crystal  symmetry  theory  remark  result
Pt<sub>3</sub>IrLa<sub>2</sub>Si<sub>4</sub>  P-4m2  r²SCAN  -  volume-specific absorption cross-section σ<sub>abs</sub>/V of a small sphere in H₂O (400–700 nm) 16 μm²/μm³; volume-specific absorption cross-section σ<sub>abs</sub>/V of a small sphere in H₂O (700–1350 nm) 7.4 μm²/μm³
C<sub>4</sub>H<sub>4</sub>CdCl<sub>2</sub>N<sub>6</sub>  C2/c  r2SCAN+rVV10  -  E<sub>hull</sub> 323 meV atom⁻¹; atomisation energy per atom 4.38 eV/atom; crystal density 2.41 g/cm3
YLiRb<sub>2</sub>Cl<sub>6</sub>  P2<sub>1</sub>/c  r2SCAN+rVV10  -  absolute value of the nuclear quadrupole coupling constant of lithium 0.0065 MHz; highest zero-field quadrupole resonance frequency of the Li nuclei 0.0033 MHz; principal component of the electric field gradient at the yttrium site 0.23 ×10²¹ V/m²; EFG asymmetry parameter η at the Y site 0.78
Bi<sub>2</sub>In<sub>2</sub>Cs  I4/mmm  r2SCAN+rVV10  -  minimum In–Bi interatomic distance 3.06 Å; minimum Cs–Bi interatomic distance 4.09 Å
La<sub>4</sub>B<sub>2</sub>CI<sub>5</sub>  C2/m  r2SCAN+rVV10  metallic, and in good metals electrons carry most of the heat  Pugh's ductility index (B/G) 1.92; longitudinal speed of sound 3.00 km/s; shear wave velocity 1.67 km/s; mean acoustic wave velocity 1.86 km/s; Debye temp. 174 K; theoretical minimum κ<sub>L</sub> 0.35 W m⁻¹ K⁻¹
Pb<sub>3</sub>Cu<sub>3</sub>P<sub>4</sub>O<sub>16</sub>  C2/c  r2SCAN+U  -  VBM offset between the two spin channels 0.08 eV; opposite-spin CBM relative to the overall CBM 0.01 eV
CoHf<sub>3</sub>Si<sub>3</sub>  C2/m  r²SCAN  -  G 106 GPa; elastic modulus 264 GPa; Poisson's ratio ν 0.24; crystal density 10.2 g/cm3; bulk modulus 169 GPa; universal anisotropy index (5G_V/G<sub>R</sub> + K<sub>V</sub>/K<sub>R</sub> − 6) 0.22
MnZnCs<sub>2</sub>Cl<sub>6</sub>  Fm-3m  r2SCAN+U+rVV10  -  minimum Zn–Cl interatomic distance 2.48 Å; minimum Mn–Cl interatomic distance 2.55 Å; minimum Cs–Cl interatomic distance 3.56 Å
RhAgF<sub>6</sub>  P-1  r2SCAN shifted to the HSE06 gap  -  n(0) 2.83; ion-clamped dielectric constant 8.02; refractive index at a wavelength of 589 nm 1.84; long-wavelength birefringence 0.858; Δn at 589 nm 0.922; absorption threshold for vertical transitions at α = 1 μm⁻¹ 1.58 eV
RhSbAs  P2<sub>1</sub>/c  r²SCAN  -  principal component of the electric field gradient at the arsenic site -13.6 ×10²¹ V/m²; EFG asymmetry parameter η at the As site 0.73; absolute value of the nuclear quadrupole coupling constant of arsenic 102 MHz; highest zero-field quadrupole resonance frequency of the As nuclei 55.5 MHz
Al<sub>9</sub>Ga<sub>2</sub>La<sub>3</sub>  Immm  r²SCAN  -  R at λ = 450 nm 64 %; R at λ = 550 nm 63 %; R at λ = 633 nm 64 %; R at λ = 650 nm 64 %
BiTm<sub>2</sub>Cs<sub>3</sub>Te<sub>6</sub>  C2/m  r2SCAN+rVV10 shifted to the HSE06 gap  -  n(589 nm, E ⊥ ab) 2.81; n<sub>b</sub>(589 nm) 3.09; RI at 589 nm (along a) 3.10
Al<sub>12</sub>Pd<sub>7</sub>Ba<sub>2</sub>  P-6  r²SCAN  -  elastic stiffness constant C<sub>11</sub> 134 GPa; elastic stiffness constant C<sub>12</sub> 77.9 GPa; elastic stiffness constant C<sub>13</sub> 76.4 GPa; elastic stiffness constant C<sub>33</sub> 167 GPa; elastic stiffness constant C<sub>44</sub> 37.5 GPa
Sn<sub>3</sub>AlAu<sub>4</sub>Ba<sub>2</sub>  P-4m2  r²SCAN  -  crystal density 9.47 g/cm3
Rb<sub>8</sub>O<sub>5</sub>  C2/m  r2SCAN+rVV10  -  4p orbital population per Rb atom (occupied states) 6.0; E<sub>F</sub>-referenced center of mass of the occupied Rb 4p partial DOS -10.75 eV; 2p orbital population per O atom (occupied states) 5.2; E<sub>F</sub>-referenced center of mass of the occupied O 2p partial DOS -0.89 eV
CuRhBa<sub>2</sub>  Amm2  r²SCAN  -  maximum ρλ over the transport axes 111 ×10⁻¹⁶ Ω m²
PtRh<sub>9</sub>Ru<sub>2</sub>  P4/mmm  r²SCAN  -  4d orbital population per Ru atom (occupied states) 7.1; E<sub>F</sub>-referenced center of mass of the occupied Ru 4d partial DOS -3.09 eV; 4d orbital population per Rh atom (occupied states) 8.1; E<sub>F</sub>-referenced center of mass of the occupied Rh 4d partial DOS -3.20 eV; 5d orbital population per Pt atom (occupied states) 8.9; E<sub>F</sub>-referenced center of mass of the occupied Pt 5d partial DOS -3.85 eV
Au<sub>3</sub>CoSc<sub>4</sub>  P4/mmm  r²SCAN  -  Sc 3d contribution to N(E<sub>F</sub>) in states per eV per Sc atom 0.60; Co 3d contribution to N(E<sub>F</sub>) in states per eV per Co atom 0.18; Au 5d contribution to N(E<sub>F</sub>) in states per eV per Au atom 0.084
Ba2Pd4CuSb3  P-4m2  r²SCAN  -  maximum ρλ over the transport axes 33.3 ×10⁻¹⁶ Ω m²
KAs<sub>4</sub>O<sub>6</sub>Br  P6/mmm  r2SCAN+rVV10  -  energy spacing of the two uppermost valence bands 0.51 eV
Ga2Hf5N3  R-3m  r²SCAN  -  principal component of the electric field gradient at the gallium site -14.6 ×10²¹ V/m²; EFG asymmetry parameter η at the Ga site 0.00; absolute value of the nuclear quadrupole coupling constant of gallium 60.4 MHz; highest zero-field quadrupole resonance frequency of the Ga nuclei 30.2 MHz
RaPbTeO6  P312  r²SCAN  -  energy spacing of the two uppermost valence bands 0.00 eV
VK<sub>2</sub>RbF<sub>5</sub>  Immm  r2SCAN+U  -  principal component of the electric field gradient at the rubidium site 5.22 ×10²¹ V/m²; EFG asymmetry parameter η at the Rb site 0.16; absolute value of the nuclear quadrupole coupling constant of rubidium 16.8 MHz; highest zero-field quadrupole resonance frequency of the Rb nuclei 8.46 MHz; principal component of the electric field gradient at the potassium site -2.17 ×10²¹ V/m²; EFG asymmetry parameter η at the K site 0.21
Zr5AsP4  Immm  r²SCAN  -  volume per atom 18.9 Å³/atom
Sc4Ni3Cu  P4/mmm  r²SCAN  -  reflectance dip wavelength 560 nm; reflectivity at the dip wavelength 31 %
La<sub>2</sub>Ge<sub>3</sub>Si  Fmmm  r²SCAN  -  ε<sub>1</sub> at 633 nm -3.6; imaginary part of the relative permittivity at 633 nm 15
Gd<sub>2</sub>GeO<sub>7</sub>C  P-1  r²SCAN  -  4p orbital population per Ge atom (occupied states) 1.0; band center ε_4p − E<sub>VBM</sub> of occupied Ge states -4.14 eV; 2p orbital population per C atom (occupied states) 1.4; band center ε_2p − E<sub>VBM</sub> of occupied C states -6.01 eV; 2p orbital population per O atom (occupied states) 4.9; band center ε_2p − E<sub>VBM</sub> of occupied O states -2.68 eV
Sn<sub>3</sub>Y<sub>8</sub>Te<sub>4</sub>S  R-3m  r2SCAN+rVV10  -  average atomic basin volume of yttrium from Bader analysis 17.1 Å^3; average atomic basin volume of tin from Bader analysis 41.2 Å^3; average atomic basin volume of tellurium from Bader analysis 41.4 Å^3; average atomic basin volume of sulfur from Bader analysis 31.6 Å^3
La2PaPuN6  P21/c  r²SCAN  -  E<sub>hull</sub> 41 meV atom⁻¹; atomisation energy per atom 6.10 eV/atom; crystal density 9.16 g/cm3; formation energy per atom including spin-orbit coupling -1.546 eV/atom
AlPt<sub>5</sub>Mg<sub>4</sub>  P4/mmm  r²SCAN  -  average atomic basin volume of magnesium from Bader analysis 5.2 Å^3; average atomic basin volume of platinum from Bader analysis 25.5 Å^3; average atomic basin volume of aluminum from Bader analysis 4.5 Å^3
Zn<sub>4</sub>RbAs<sub>3</sub>  P4/mmm  r²SCAN  -  dE_g/dP 28.4 meV/GPa; calculated band-gap deformation potential dE_g/d ln V -1.04 eV; calculated direct-gap volume deformation potential a<sub>V</sub> -1.04 eV; bulk modulus 36.8 GPa
L10 AgAu  P4/mmm  r²SCAN  -  Ag 4d contribution to N(E<sub>F</sub>) in states per eV per Ag atom 0.041; Au 5d contribution to N(E<sub>F</sub>) in states per eV per Au atom 0.075